Calculated properties

Compound; Space group; System; Functional; Remark; Binding energy for Si_{Hf}′′ + Ti_{Hf}′ → (Si_{Hf}–Ti_{Hf})′′′ (positive if bound) [eV]
monoclinic HfO2; P21/c; Si on Hf's site next to Ti on Hf's site; r2SCAN meta-GGA; "some electrons of Si_Hf–Ti_Hf(-3) may be the host's own; some electrons of Si_Hf(-2) may be the host's own"; 0.06